1. HfZrO4 (Pc), Y on Zr's site, polar orthorhombic phase, Hf and Zr in alternate (001) planes, charge -1, atom: Hf with 7 O at 2.04 to 2.28 Å, 3.7 Å from the defect: HSE06 ΔSCF on r2SCAN geometries (remark: such values missed their lab check, which had only other elements; the frozen core may make Hf's shifts 10 to 20% too large) core-level Hf 4f binding-energy shift (relative to the perfect crystal) -0.24 eV
2. baddeleyite-type HfO2, Cd on the Hf site (Cd_Hf), charge -2, atom: Hf with 7 O at 1.95 to 2.30 Å, 3.9 Å from the defect: r2SCAN ΔSCF (remark: such values missed their lab check, which had only other elements; the frozen core may make Hf's shifts 10 to 20% too large) core-level Hf 4f binding-energy shift (relative to the perfect crystal) -0.58 eV, initial-state part of the Hf 4f shift (relative to the perfect crystal) -0.58 eV, final-state (screening) part of the Hf 4f shift (relative to the perfect crystal) 0.00 eV
3. HfO2 on SiO2 (both amorphous), Hf atom (bonded to 5 O at 1.93 to 2.13 Å; 2.0 Å from the defect's centre; 1.3 Å into the amorphous HfO2 from the interface) at an O vacancy (charge +2; 0.3 Å into the amorphous HfO2 from the interface) in a stack: r2SCAN ΔSCF on HSE06 geometries (remark: atoms' shifts narrowly missed their lab check; one small model of the interface; includes a wider rearrangement of the stack; atoms move off their sites; the frozen core made Hf's shifts 21% too large in test molecules) core-level Hf 4f binding-energy shift (relative to the same atom without the defect) 1.09 eV
4. o-Hf0.5Zr0.5O2(100) on a-SiO2, Hf atom (bonded to 6 O at 2.06 to 2.59 Å and 1 Si at 2.68 Å; 1.7 Å from the defect's centre; 1.2 Å into the orthorhombic Hf0.5Zr0.5O2 from the interface) at an O vacancy (charge -2; 0.3 Å into the orthorhombic Hf0.5Zr0.5O2 from the interface) in a stack: HSE06 ΔSCF (remark: atoms' shifts narrowly missed their lab check; one small model of the interface; the alloy is an ordered stand-in; the frozen core made Hf's shifts 21% too large in test molecules) core-level Hf 4f binding-energy shift (relative to the mean line inside the orthorhombic Hf0.5Zr0.5O2 without the defect) -1.78 eV
5. amorphous HfO2 between TiN(001) electrodes with 5.2 more O per nm², Hf atom (bonded to 7 O at 2.07 to 2.38 Å and 1 F at 2.61 Å; bonded to the added F; 3.4 Å into the amorphous HfO2 from the electrode's outer plane) at F on O's site (1.9 Å into the amorphous HfO2 from the electrode's outer plane) in a stack: r2SCAN ΔSCF (remark: atoms' shifts narrowly missed their lab check; one small model of the interface; the stack has a lower, rebuilt form; a final state screened by an electron from the metal, up to 1 eV under the poorly screened one; the frozen core made Hf's shifts 21% too large in test molecules) core-level Hf 4f binding-energy shift (relative to the same atom without the defect) 0.08 eV
6. amorphous HfO2 on amorphous InGa3Zn2O8, Hf atom (bonded to 7 O at 2.08 to 2.29 Å; 4.8 Å into the amorphous HfO2 from the interface) in a stack: HSE06 ΔSCF (remark: atoms' shifts narrowly missed their lab check; one small model of the interface; the frozen core made Hf's shifts 21% too large in test molecules) core-level Hf 4f binding-energy shift (relative to the mean line inside the amorphous HfO2) -0.15 eV
7. HfO2 on Al2O3 (both amorphous), Hf atom (bonded to 6 O at 2.00 to 2.44 Å and 1 Hf at 3.60 Å; 1.9 Å from the defect's centre; 3.7 Å into the amorphous HfO2 from the interface) at an O vacancy (charge 0; 4.1 Å into the amorphous HfO2 from the interface) in a stack: HSE06 ΔSCF (remark: atoms' shifts narrowly missed their lab check; one small model of the interface; the frozen core made Hf's shifts 21% too large in test molecules) core-level Hf 4f binding-energy shift (relative to the mean line inside the amorphous HfO2 without the defect) -0.90 eV